Relaxed structures from a DFT study of gaseous Hf(OMe)4(py); name: tetramethoxo(pyridine)hafnium

They can include metastable forms and fragments. An ion may have rearranged or come apart. Learned potentials proposed many of the starting structures.

The neutral form of Hf(OMe)4(py) (9 C, 17 H, 1 Hf, 1 N and 4 O atoms, singlet), relaxed in ωB97X-D3(BJ):
32
pbc="F F F"
Hf 0.467 0.444 -0.64
C 0.066 -1.544 -3.059
O -0.132 -1.088 -1.75
H 0.708 -0.856 -3.641
H -0.899 -1.637 -3.593
H 0.546 -2.54 -3.06
C -2.027 2.171 0.588
O -0.918 1.733 -0.126
H -2.376 1.406 1.31
H -2.871 2.401 -0.089
H -1.796 3.09 1.158
C 1.966 2.298 -2.945
O 1.441 1.413 -2.011
H 1.936 1.865 -3.963
H 3.02 2.541 -2.714
H 1.395 3.245 -2.962
C 3.332 0.47 0.686
O 1.96 0.196 0.646
H 3.579 1.116 1.549
H 3.916 -0.464 0.789
H 3.675 0.986 -0.231
C -0.34 -0.745 2.348
C -1.078 -1.333 3.372
C -2.205 -2.083 3.038
C -2.548 -2.219 1.693
C -1.753 -1.597 0.734
N -0.676 -0.873 1.06
H 0.562 -0.157 2.539
H -0.767 -1.204 4.411
H -2.808 -2.559 3.817
H -3.419 -2.801 1.384
H -1.956 -1.676 -0.337

The anion of Hf(OMe)4(py) (9 C, 17 H, 1 Hf, 1 N and 4 O atoms, charge -1, doublet), relaxed in ωB97X-D3(BJ):
32
pbc="F F F"
Hf 0.568 0.1 -0.545
C 0.28 -1.605 -3.181
O 0.067 -1.348 -1.831
H 0.905 -0.822 -3.654
H -0.679 -1.654 -3.736
H 0.791 -2.579 -3.327
C -1.773 2.01 0.452
O -0.66 1.658 -0.309
H -2.086 1.199 1.136
H -2.637 2.253 -0.201
H -1.564 2.909 1.067
C 1.534 2.357 -2.607
O 1.567 1.131 -1.965
H 1.392 2.242 -3.703
H 2.482 2.92 -2.463
H 0.707 2.993 -2.229
C 3.504 0.416 0.559
O 2.19 -0.035 0.616
H 3.725 1.112 1.394
H 4.22 -0.427 0.639
H 3.715 0.949 -0.39
C -0.367 -0.732 2.39
C -1.241 -1.088 3.386
C -2.471 -1.746 3.078
C -2.692 -2.029 1.696
C -1.779 -1.647 0.746
N -0.604 -0.963 1.039
H 0.583 -0.24 2.613
H -0.971 -0.863 4.423
H -3.183 -2.039 3.853
H -3.592 -2.563 1.37
H -1.931 -1.868 -0.314

The neutral form of Hf(OMe)3(py) (8 C, 14 H, 1 Hf, 1 N and 3 O atoms, doublet), relaxed in ωB97X-D3(BJ):
27
pbc="F F F"
Hf 0.512 -0.109 0.82
C -1.504 -1.89 2.766
O -0.623 -1.138 1.988
H -1.802 -1.33 3.67
H -1.032 -2.836 3.087
H -2.416 -2.136 2.195
C 3.356 -1.721 0.278
O 2.141 -1.045 0.405
H 3.528 -2.006 -0.774
H 3.36 -2.639 0.891
H 4.196 -1.082 0.603
C 1.002 2.909 2.117
O 0.781 1.652 1.551
H 0.591 3.702 1.468
H 0.518 2.984 3.106
H 2.083 3.096 2.246
C -0.16 -0.569 -2.183
C -0.875 -0.439 -3.341
C -1.983 0.448 -3.422
C -2.295 1.186 -2.25
C -1.56 1.032 -1.107
N -0.471 0.147 -1.016
H 0.698 -1.241 -2.106
H -0.572 -1.032 -4.209
H -2.561 0.56 -4.34
H -3.127 1.895 -2.242
H -1.784 1.601 -0.199

The cation of Hf(OMe)3(py) (8 C, 14 H, 1 Hf, 1 N and 3 O atoms, charge +1, singlet), relaxed in ωB97X-D3(BJ):
27
pbc="F F F"
Hf 0.486 -0.135 0.89
C -1.486 -1.884 2.88
O -0.729 -1.138 1.95
H -1.681 -1.28 3.78
H -0.939 -2.795 3.168
H -2.447 -2.173 2.427
C 3.304 -1.737 0.261
O 2.066 -1.068 0.384
H 3.479 -2.003 -0.793
H 3.298 -2.658 0.864
H 4.123 -1.085 0.603
C 1.053 2.87 2.134
O 0.744 1.64 1.513
H 0.708 3.702 1.5
H 0.556 2.936 3.114
H 2.142 2.959 2.275
C -0.129 -0.466 -2.196
C -0.774 -0.311 -3.415
C -1.908 0.501 -3.476
C -2.359 1.133 -2.316
C -1.662 0.931 -1.134
N -0.569 0.145 -1.078
H 0.763 -1.089 -2.09
H -0.389 -0.821 -4.301
H -2.436 0.641 -4.423
H -3.24 1.778 -2.323
H -1.973 1.407 -0.2

The anion of Hf(OMe)3(py) (8 C, 14 H, 1 Hf, 1 N and 3 O atoms, charge -1, singlet), relaxed in ωB97X-D3(BJ):
27
pbc="F F F"
Hf -0.134 -1.066 0.326
C -1.502 -3.17 -1.587
O -0.737 -2.784 -0.493
H -1.076 -4.074 -2.071
H -2.542 -3.421 -1.29
H -1.559 -2.375 -2.357
C -2.027 0.971 1.81
O -1.521 -0.301 1.55
H -1.451 1.765 1.296
H -3.081 1.061 1.475
H -2.009 1.189 2.898
C 2.655 -1.378 1.912
O 1.325 -1.594 1.602
H 2.77 -0.695 2.781
H 3.213 -0.927 1.065
H 3.168 -2.327 2.177
C 1.087 0.261 -0.987
C 1.576 1.514 -0.354
C 0.878 2.672 -0.482
C -0.356 2.701 -1.263
C -0.94 1.505 -1.566
N -0.383 0.307 -1.228
H 1.677 -0.053 -1.874
H 2.522 1.509 0.207
H 1.231 3.592 0.001
H -0.846 3.646 -1.515
H -1.937 1.471 -2.033
